We ran PBE0-D3(BJ) on gaseous Nb(nPr)Cl4 and found that its Nb-C distance (centre to ligand) is 2.152 Å, its shortest Nb-Cl distance (centre to ligand) is 2.262 Å, its longest Nb-Cl distance (centre to ligand) is 2.314 Å, its intrinsic atomic orbital charge on the central Nb is 1.31 e and its Bader charge on the central Nb is 2.32 e.
When the gas-phase ligand exchange NbI5 + Al(CH3)3 → Nb(CH3)I4 + Al(CH3)2I is calculated with ωB97X-D3(BJ), the Nb-C distance (new bond in the first product) is 2.15 Å, the Nb-C Mayer bond order (new bond in the first product) is 1.13, the Hirshfeld charge on the Nb in the first product is 0.54 e, the Al-I distance (new bond in the second product) is 2.47 Å, the Al-I Mayer bond order (new bond in the second product) is 1.13 and the Hirshfeld charge on the Al in the second product is 0.53 e.
When the gas-phase ligand-exchange reaction NbBr5 + Al(CH3)3 → Nb(CH3)Br4 + Al(CH3)2Br is calculated with ωB97X-D3(BJ), the Nb-C distance (new bond in the first product) is 2.14 Å, the Nb-C Mayer bond order (new bond in the first product) is 1.14, the Hirshfeld charge on the Nb in the first product is 0.66 e, the Al-Br distance (new bond in the second product) is 2.27 Å, the Al-Br Mayer bond order (new bond in the second product) is 1.12 and the Hirshfeld charge on the Al in the second product is 0.55 e.
We ran ωB97X-D3(BJ) on gaseous NbMe4 (name: tetramethylniobium) and found that its Nb-C distance (center to ligand) is 2.142 Å, its smallest C-Nb-C angle is 106 degrees and its largest C-Nb-C angle is 111 degrees.